compound	system	method	remark	result
a-InGaO (In:Ga = 2:1)	O atom (bonded to 3 In and 1 Ga; 2.91 Å from the defect) at interstitial H (charge -1; as H on metal; nearest metals Ga at 1.7 Å, In at 1.9 Å, Ga at 3.0 Å, In at 3.2 Å and In at 3.4 Å)	DFT (r2SCAN)	such values missed their lab check; a learned potential made the glass; the structure isn't a minimum in HSE06; usually not the lowest form at this charge	quadrupole coupling C_Q of ¹⁷O -1.88 MHz; field-gradient asymmetry η 0.82
a-InGaO (In:Ga = 1:5)	O atom (bonded to 1 In and 2 Ga at 1.83 to 2.30 Å), defect-free, quenched sample 8	DFT (r2SCAN)	such values missed their lab check; a learned potential made the glass	quadrupole coupling C_Q of ¹⁷O 6.42 MHz; field-gradient asymmetry η 0.45
amorphous In₂O₃ (a-In₂O₃)	O atom (bonded to 4 In at 2.18 to 2.28 Å) (the higher in coupling of 2 such), defect-free, quenched sample 5	DFT (r2SCAN)	such values missed their lab check; a learned potential made the glass; the sign means little, as η is near 1	quadrupole coupling C_Q of ¹⁷O 2.45 MHz; field-gradient asymmetry η 0.99
a-In–Ga–Zn–O with cation ratio In:Ga:Zn = 3:2:1	O atom (bonded to 2 In and 1 Ga; 3.97 Å from the defect) at an O vacancy (charge +2; the missing O was bonded to 1 In, 1 Ga and 1 Zn; nearest metals In at 2.2 Å, Ga at 2.5 Å, Zn at 2.7 Å, Zn at 2.7 Å and In at 3.5 Å)	LAK on r2SCAN geometries	such values missed their lab check; a learned potential made the glass	quadrupole coupling C_Q of ¹⁷O 3.54 MHz